Simulation summary

Pb-doped monoclinic Hf0.5Zr0.5O2 (P21/c) with Pb on 3.12% of cation sites and charge-compensating vacancies on 1.56% of O sites (zero stress, one Zr16Hf15PbO63 special quasirandom structure (SQS)) was studied in HSE06 hybrid DFT (remark: not checked against measurements), where its min(a_pc, b_pc, c_pc) equals 5.136 Å, its pseudocubic lattice parameter b_pc, with a_pc ≤ b_pc ≤ c_pc equals 5.208 Å and its longest pseudocubic lattice parameter equals 5.315 Å. self-trapped holes (a peroxide at charge +2) in amorphous Ga2O3 (on atoms within a few Å of an O site at the top of the valence band, originally bonded to Ga at 1.80 Å, Ga at 1.87 Å, Ga at 2.13 Å) was studied in DD-PBE0 (remark: a learned potential made the glass; not checked against measurements, and a related check on crystals missed; a single hole may be bound too weakly; one site in one model), where its correlation energy U equals -1.22 eV. an O vacancy near the interface of amorphous Al2O3 on amorphous In3GaZn2O8 (5.2 Å into the amorphous In3GaZn2O8 from interface 2, at a site bonded to 2 In + 2 Zn, Fermi level at the VBM of amorphous In3GaZn2O8, against O2 molecules) was studied in HSE06 hybrid DFT (remark: one site in one model; a lower structure may be missing; not checked against measurements), where its formation energy, charge state +2 equals -1.37 eV. Within r2SCAN meta-GGA, a substitutional beryllium impurity at the indium site in zincblende InAs (in the q = -1 charge state) is found to have a d(Be–As) for the 4 closest As atoms of 2.34 Å. Ni(cyclo[CCHCHCHCH]) adsorbed on Al/Ni-terminated NiAl(110) precovered with 1.8 Ni(Cp) per nm² (slab area 1.64 × 10⁻¹⁴ cm² per cell) was studied in rev-vdW-DF2, where its Bader charge on the adsorbate (net) equals -1.13 e, its ΔWF on adsorption equals -0.17 eV and its top harmonic vibrational frequency of the adsorbed species equals 3140 cm-1. Within HSE06 hybrid DFT, Bi on Se's site in free-standing monolayer 1T-PtSe2 (remark: such values missed their lab check) is found to have a (0/+1) charge transition level above the VBM of 0.18 eV, a (0/+1) charge transition level below the CBM of 1.80 eV, a (+1/0) transition level referenced to vacuum of -5.95 eV, a (-1/0) charge transition level above the VBM of 0.91 eV, a (-1/0) charge transition level below the CBM of 1.07 eV and a (0/-1) transition level referenced to vacuum of -5.22 eV. The reaction SiH2(g) → SiH2* (addition to dangling bonds; one Si atom bonds to the bare site) at a bare C atom on otherwise H-passivated 4H-SiC(000-1) (adjacent C-H group, surface supercell of 0.98 nm²) was studied in rev-vdW-DF2//r2SCAN+rVV10 (remark: not checked against measurements; a structure isn't fully relaxed), where its reaction energy ΔE, separated reactants → product equals -3.24 eV. the polar dissociation of an isolated AlF2Cl molecule to AlFCl⁺ and F⁻ by electron impact was studied in B2GP-PLYP-D3(BJ)//ωB97X-D3(BJ) (remark: not checked against measurements), where its 0 K thermochemical threshold energy equals 11.41 eV. Hf(OtBu)4 adsorbed on Mo(110), with half a layer of O in threefold hollows (2×1) (coverage 0.55 per nm², reacted: split into HfC12H27O3 (on O) and C4H9O (on Mo), 1 Hf-O bond opened) was studied in vdW-DF2 (remark: not checked against measurements; other products may be lower), where its reactive adsorption energy from the gas (negative if exothermic) equals -2.33 eV. Within r2SCAN meta-GGA, BaPtCd2 in Cmcm (at the r2SCAN equilibrium geometry, lattice constants ordered a < c < b) is found to have a Sharvin conductance per unit area through the (111) plane of 0.420 ×10¹⁵ S/m². the gas-phase dissociative electron attachment e⁻ + TeH(OSiMe3) → TeH + OSiMe3⁻ was studied in r2SCAN-D4//ωB97X-D3(BJ) (remark: not checked against measurements), where its 0 K thermochemical threshold energy equals -0.32 eV. an O vacancy near the interface of amorphous SiO2 on amorphous InGaZnO4 (model 2) (0.5 Å into the amorphous InGaZnO4 from interface 2, at a site bonded to 2 In + 1 Si) was studied in TASK (remark: one site in one model; the glass itself may hold the carrier; the defect moves or rebonds away from this site; not converged with the cell's size; a lower structure may be missing; the same calculation in HSE06 missed its lab check), where its thermodynamic transition level ε(+2/0) relative to the valence band maximum of amorphous InGaZnO4 equals 2.37 eV. Within r2SCAN+SOC + Boltzmann transport with a constant relaxation time, LaNiAsO in P4/nmm (r2SCAN-relaxed structure) (remark: the same calculation in r2SCAN missed its lab check on Hall coefficients for a constant mean free path; the mean Hall coefficient's sign depends on the scattering that is assumed; so anisotropic that a polycrystal's value can lie far from the mean; numerically unsure, as it hardly conducts in one direction) is found to have an ordinary R_H (B ∥ a, B → 0, 295 K) of -3.48 ×10⁻¹⁰ m³/C, an ordinary Hall coefficient R_0 in the low-field limit (T = 295 K, H ∥ c, negative for electrons) of -1.19 ×10⁻¹⁰ m³/C and an ordinary ⟨R_H⟩ (295 K, B → 0, orientation average) of -2.71 ×10⁻¹⁰ m³/C. Within B3LYP-D4/C-PCM with 12 explicit outer waters, [FeCl2(H2O)4] dissolved in water (octahedral, S = 2) is found to have an average first-shell Fe–Cl distance of 2.571 Å, a mean Fe–O(water) bond distance of 2.160 Å, a number of solute–outer water hydrogen bonds with the solute as donor of 7 and a number of H-bonds accepted from outer-shell waters of 9. Within DFT (PBEsol), a perovskite cell of 4 SrTiO3 units with 1 of its titanium atoms replaced by hafnium (P1 phase, (110) film, biaxial strain of +2%, a ≤ b in pseudocubic notation) (remark: not checked against measurements; for one orientation of the dopants; omits the quantum motion that keeps real SrTiO3 non-polar; includes local shifts around the defects) is found to have an average polar shift of Ti in the a direction of 0.062 Å, a mean polar displacement Δ_Ti along b of 0.069 Å and a c component of the average Ti polar displacement of 0.108 Å. Within HSE06 on r2SCAN geometries, an O atom (bonded to 2 Ga and 1 Zn; 3.57 Å from the defect) at interstitial H (charge -1; as a hydroxyl; nearest metals Ga at 2.5 Å, Ga at 2.5 Å, Zn at 2.6 Å, Zn at 2.7 Å and Ga at 3.1 Å) in Ga-Zn-O in the amorphous phase (Ga:Zn at. ratio 2:1) (remark: such values missed their lab check; a learned potential made the glass; metals trap two of the electrons, and in HSE06 such forms are almost never as stable as charge +1; includes a lasting rearrangement of the glass) is found to have a ¹⁷O C_Q of 4.89 MHz.